DFT results

reaction Ni(acac)* → Ni* + acac* on Al/Ni-terminated NiAl(110) precovered with 12.8 Al per nm², 0.94 nm² cell, acac: acetylacetonate | harmonic transition-state theory on RPBE//rev-vdW-DF2 (remark: the surface itself rearranges) | log10 of the site-normalized backward rate constant in s⁻¹ at unit coverages, 300 °C 5.2
5-atom Sn cluster on α-cristobalite SiO2(101) with 4.9 F per 100 Å², non-reacted adsorption configuration | PBEsol (remark: the same calculation in r2SCAN+rVV10 missed its lab check; the flat form isn't level) | energy of the heaped or upright form less the flat-lying form -0.56 eV
amorphous Ga-Zn oxide (Ga:Zn = 1:5), Zn atom (bonded to 4 O; 3.99 Å from the defect) at an O vacancy holding one H (charge +1; as H on metal; the missing O was bonded to 2 Ga and 1 Zn; nearest metals Ga at 1.7 Å, Zn at 1.8 Å, Ga at 3.0 Å, Zn at 3.5 Å and Zn at 3.5 Å) | HSE06 on r2SCAN geometries (remark: such values missed their lab check; a learned potential made the glass; includes a lasting rearrangement of the glass) | nuclear quadrupole coupling constant C_Q of ⁶⁷Zn 16.6 MHz
beta-Ga2O3 [C2/m], Na on Ga's site, octahedral Ga site, charge -2, no free-carrier scattering, 1e20 defects/cm³, 300 K, relaxation-time approximation | HSE06 (partly with r2SCAN force constants) + T-matrix and Boltzmann transport (remark: the same calculation in r2SCAN missed its lab check on dopants that give free carriers; the defect's scattering is probably a little low) | ν at 50% cumulative κL 2.1 THz | MFP below which phonons contribute 50% of the lattice thermal conductivity 77 nm
hexagonal GaN, defect pair of a hydrogen interstitial and iron replacing gallium, charge +1, spin 5/2, about C3v symmetry, nucleus: N with 4 Ga at 2.01 to 2.08 Å and 1 Fe at 2.21 Å, 2.21 Å from the atom with the most spin | PBEsol on HSE06 geometries | isotropic ¹⁴N hfcc 6.35 MHz | dipolar hyperfine coupling T of ¹⁴N (A∥ = A_iso + 2T) 0.96 MHz | ¹⁴N NQCC 0.81 MHz | Voronoi atomic spin population ρ 0.160 electrons
bond-breaking step that turns adsorbed CH2C(N)N into adsorbed CH2CN plus nitrogen adatom on Ni/Si-terminated NiSi(111) | optB88-vdW//rev-vdW-DF2 (remark: the same calculation in rev-vdW-DF2 missed its lab check) | barrier height from the adsorbed reactant to the transition state 1.36 eV
Ru(0001) (clean surface), reaction Hf(MeCp)2Me(OMe) → C14H19HfO* + H* (by C-H scission; Hf(MeCp)2Me(OMe) = methoxo(methyl)bis(methylcyclopentadienyl)hafnium) at a full inhibitor layer of butanethiol (bound by BuSH → C4H9S* + ½ H2; 5.7 per nm²), less one molecule per cell,, at a gas pressure of 10 Pa, in a 1.57 nm² simulation cell | transition-state theory on r2SCAN+rVV10 (remark: not checked against measurements; an unconfirmed saddle; assumes that the H is carried off; with estimated vibrations) | log10 of net reaction events per site per second at 150 °C, disregarding competing reactions -16.8 | log10 of net reaction events per site per second at 250 °C, disregarding competing reactions -14.5 | log10 of net reaction events per site per second at 350 °C, disregarding competing reactions -12.8
CdTe [#216], slip by 1/6[11-2] on the (111) plane, glide set, free-electron concentration of 10×10²⁰ cm⁻³ | LDA on r2SCAN geometries (remark: not checked against measurements) | unstable stacking energy, atoms relaxed only perpendicular to the fault plane 590 mJ/m² | GSFE at full slip (normal relaxation only) 25.9 mJ/m²
a 4-atom Au cluster on bare WC(0001), ending in W, lowest form found, unreacted with the surface | r2SCAN+rVV10 (remark: this method missed its lab check; a larger cell may hold a lower, longer shape) | cluster binding energy per atom vs. separated adatoms on the surface (positive = bound) 0.02 eV | detachment energy of one atom to an isolated adatom 0.12 eV | E_form per atom (vs. bulk metal) -0.35 eV | cluster binding energy per atom with respect to atoms in vacuum (> 0 if bound) 4.17 eV | fragmentation energy, N → 2 + 2 atoms, both fragments adsorbed 0.22 eV
Si–N bond cleavage by aqueous H2F3⁻ in the silicon nitride cluster model Si(OH)3-N(SiH3)2, 3 extra explicit H2O, [etchant] = 1 M, associative pathway | LC-ωPBE-D3(BJ)/SMD//B3LYP-D4 (remark: this method missed its lab check) | ΔG of the product complex vs. separated reactants (25 °C) -13.2 kJ/mol
the gas-phase reaction WF6 → WF5 + F | a collision-limit estimate on PBE0-D3(BJ) with Lindemann falloff (remark: not checked against measurements) | lg(k_upper / s⁻¹) at 300 °C, 100 Pa of N2 -24.7
the gas-phase dissociation Ir(SiH3)(CO)2⁺ → Ir(SiH3)(CO) + CO⁺ | ωB97M-V//ωB97X-D3(BJ) (remark: not checked against measurements) | 0 K dissociation energy 8.38 eV
SrZn2 [Imma], r2SCAN structure, axes a < c < b | HSE06 | ρλ along the a axis at constant λ 19.1 ×10⁻¹⁶ Ω m² | resistivity–mean free path product for transport along b, constant-λ approximation 19.1 ×10⁻¹⁶ Ω m² | c-axis ρ₀λ figure of merit in the constant-mean-free-path approximation 18.9 ×10⁻¹⁶ Ω m² | ρ×λ figure of merit (constant mean free path, from the isotropic average of the conductivity tensor) 19.1 ×10⁻¹⁶ Ω m²
amorphous InGaZnO4 (cooled at 270 K/ps), O atom (bonded to 2 Ga and 1 Zn; 2.95 Å from the defect) at an O vacancy holding two H (charge 0; as two H on metals; the missing O was bonded to 2 Ga and 1 Zn; nearest metals Zn at 1.8 Å, Ga at 2.0 Å, Ga at 2.2 Å, In at 3.6 Å and Zn at 3.7 Å) | r2SCAN (remark: such values missed their lab check; a learned potential made the glass; includes a lasting rearrangement of the glass) | ¹⁷O quadrupolar coupling constant C_Q -5.04 MHz | electric-field-gradient (EFG) asymmetry η 0.62
alpha-Al2O3 [R-3c], vacancy of O next to interstitial H, charge -3 | r2SCAN (remark: leaves out electrons in basins with no nucleus) | atoms-in-molecules (AIM) charge of one aluminum atom 1.3 Å from the defect's center 1.93 e | atoms-in-molecules (AIM) charge of one aluminum atom 1.7 Å from the defect's center 2.43 e | atoms-in-molecules (AIM) charge of one aluminum atom 2.1 Å from the defect's center 2.25 e | atoms-in-molecules (AIM) charge of one aluminum atom 2.3 Å from the defect's center 2.39 e | 2-atom average of the O net atomic charge (Bader) at 2.5 Å from the defect center -1.67 e | 2-atom average of the O net atomic charge (Bader) at 2.6 Å from the defect center -1.69 e
Cu(111) (clean surface), reaction [C5HF6O2]* + HfCp(NMe2)3 → NMe2* + [C5HF6O2]Hf(C5H5)(NMe2)2* (HfCp(NMe2)3 = (cyclopentadienyl)tris(dimethylamido)hafnium) at a full inhibitor layer of hexafluoroacetylacetone (enol) (bound by Hhfac → C5HO2F6* + ½ H2; 2.7 per nm²), less one molecule per cell,, at a gas pressure of 10 Pa, in a 1.48 nm² simulation cell | transition-state theory on r2SCAN+rVV10 (remark: not checked against measurements; with estimated vibrations) | log10 of the prefactor of the reaction from the adsorbed state in s⁻¹ at 250 °C 12.7 | log10 of the rate constant from the adsorbed state in s⁻¹ at 250 °C 1.9
bixbyite In2O3 [Ia-3], P on O's site, net spin 1 μB at charge +2 and 0 μB at charge +1 | DD-r2SCAN + one-dimensional multiphonon theory with HSE06 coupling (remark: it has rearranged away from the named sites; one charge is never the lowest (negative U); other routes probably dominate; such values missed their lab check badly, and real capture can be far faster) | direct non-radiative multiphonon capture cross-section for electrons at room temperature, defect initially in charge state +2 9.9e-16 cm²
MeSH adsorbed on 4H-SiC(0001), with one OH on each top Si atom, undissociated, 1.02 molecules/nm² | r2SCAN+rVV10 (remark: not checked against measurements; an idealized termination) | adsorption energy (negative if bound) -0.31 eV
zircon-type ZrSiO4, hydrogen interstitial, charge -1, atom: Zr with 8 O at 2.13 to 2.29 Å, 4.1 Å from the defect | PBEsol ΔSCF on r2SCAN geometries (remark: such values missed their lab check, which had only other elements) | binding-energy shift of the Zr 3d photoemission peak from its position in the defect-free material -0.52 eV
a single Cu adatom on bare Si(100), with buckled dimers (p(2×2)) | PBEsol (remark: the same calculation in r2SCAN+rVV10 missed its lab check on metal adatoms; the adatom is metastable, as it's lower once it enters or rearranges the surface) | ΔE_ads from the free atom (negative = exothermic) -3.468 eV
Hf0.5Zr0.5O2:(La,Ta) in the polar Pca2₁ phase, on 12.5% and 12.5% of cation sites respectively, at zero stress, one Hf12Zr12La4Ta4O64 SQS realization, spatially uniform switching, roles of polar and spacer layers exchanged | LDA (remark: the same calculation in r2SCAN+rVV10 missed its lab check; the polar phase is strongly distorted; the saddle didn't fully converge; real films switch at far lower fields) | ideal coercive field from the steepest point of the switching energy profile, forward 6.1 MV/cm | intrinsic Ec from the steepest slope of the path (backward) 9.9 MV/cm
the gas-phase reaction Zr(MeCp)F3 → Zr(MeCp)F2 + F | r2SCAN-D4//PBE0-D3(BJ) (remark: not checked against measurements) | bond dissociation energy at 298 K (as an enthalpy) 627.5 kJ/mol
an extra Rh atom in fluorosilicate glass (SiOF) with 7% F, charge 0, mean over cells' lowest sites | r2SCAN (remark: the glass is a bond-switching model) | atoms-in-molecules (AIM) charge on Rh 0.03 e | total magnetization 1 μB
rutile TiO2 with 1 Ba for Ti and 2 F for O in 8 formula units, lowest arrangement found, stress-free, space group Imm2, the ideal rutile cell's axes a ≤ b | PBEsol on r2SCAN+rVV10 geometries (remark: not checked against measurements; the rutile cell is partly reconstructed) | mean Born effective charge Z*aa of O -2.68 e | mean Born charge of oxygen in the b direction -2.68 e | average dynamical effective charge of oxygen in the c direction -2.82 e | mean Born effective charge Z*aa of F -1.21 e | mean Born charge of fluorine in the b direction -1.21 e | average dynamical effective charge of fluorine in the c direction -2.16 e
ZrSi2 [Cmcm], 0.2 at.% excess Si | PBEsol + transition-state theory with r2SCAN vibrations (remark: the same calculation in r2SCAN missed its lab check on diffusion in compounds; a lower path may exist) | Ea of the formula-unit net-transport diffusivity (not tracer) at 300 °C, ∥ c 4.30 eV | log10 of the mass-transport (not tracer) diffusion coefficient of whole formula units in cm²/s at 100 °C along the c axis -58.4 | log10 of the mass-transport (not tracer) diffusion coefficient of whole formula units in cm²/s at 300 °C along the c axis -38.1 | log10 of the mass-transport (not tracer) diffusion coefficient of whole formula units in cm²/s at 400 °C along the c axis -32.5
indium zinc oxide (amorphous, 1 In per 5 Zn), O atom (bonded to 3 In and 1 Zn; 2.98 Å from the defect) at an O vacancy holding one H (charge +1; as H on metal; the missing O was bonded to 1 In and 3 Zn; nearest metals Zn at 1.9 Å, Zn at 2.0 Å, In at 2.4 Å, Zn at 2.8 Å and Zn at 3.1 Å) | HSE06 on r2SCAN geometries (remark: such values missed their lab check; a learned potential made the glass) | ¹⁷O quadrupolar coupling constant C_Q 3.21 MHz
the gas-phase reaction GeMe3(NHMe) → GeHMe3 + HN=CH2 | CCSD(T)//PBE0-D3(BJ) (remark: not checked against measurements) | enthalpy change of the reaction at 298 K 113.9 kJ/mol
indium gallium oxide (amorphous, 3 In per 1 Ga), O atom (neighbours Ga at 1.84 Å (which has 3 O), In at 2.21 Å (5 O), In at 2.32 Å (6 O), In at 2.37 Å (5 O); 2.76 Å from the defect) at an O vacancy (charge +1; the missing O was bonded to 3 In and 1 Ga; nearest metals Ga at 1.8 Å, In at 2.3 Å, In at 2.4 Å, In at 3.2 Å and In at 3.7 Å) | r2SCAN (remark: a learned potential made the glass; it may ionize in a larger cell; this form is never the stable one in HSE06) | local s spin magnetization inside the PAW sphere 0.005 electrons | on-site p spin magnetisation within the PAW radius 0.040 electrons
MoSi2 [#139], tantalum replacing molybdenum, chemical potentials bounded by the elemental phases or spontaneous vacancy formation, competing compounds not considered | PBEsol on r2SCAN geometries (remark: not checked against measurements; may not be converged with the cell's size) | heat of solution of bulk tantalum at the Mo-rich limit 0.38 eV | heat of solution of bulk tantalum at the Si-rich limit -1.42 eV
vacuum-separated HfO2 (011) slab containing 8 cation planes and constructed from the non-centrosymmetric orthorhombic structure (space group Pca2_1), polar axis along c, 1 H2O adsorbed on each surface per 37 Å² cell | LDA on r2SCAN+rVV10 geometries (remark: not checked against measurements; includes the effect of the field from its faces' net charge) | slab energy in excess of the bulk crystal and free H2O at 0 K, divided by the total area of both surfaces 1.026 J/m² | energy with respect to the bulk monoclinic (P21/c) phase and isolated H2O at 0 K 345.9 meV per cation
SrPb3 [#221], DFT-r2SCAN optimised crystal structure | r2SCAN + Boltzmann transport with a constant mean free path (remark: this method missed its lab check; the lattice has imaginary phonons at 295 K in one or more functionals) | apparent carrier conc. n_Hall at 295 K (from magnitude of avg. RH) 0.215 ×10²² cm⁻³ | carrier Hall mobility normalised to a mean free path of 1 nm at 295 K 11.5 cm²/Vs
gaseous InMe2(Me-amd), name: (N,N'-dimethylacetamidinato)dimethylindium | binary-encounter-Bethe (BEB) theory on Hartree-Fock orbitals with an ωB97M-V threshold (remark: not checked against measurements) | 8 eV total electron ionisation (EI) cross-section 0.0962 Å² | 10 eV total electron ionisation (EI) cross-section 0.609 Å² | 12 eV total electron ionisation (EI) cross-section 1.51 Å² | 15 eV total electron ionisation (EI) cross-section 3.48 Å² | 20 eV total electron ionisation (EI) cross-section 8.52 Å² | 30 eV total electron ionisation (EI) cross-section 16.0 Å²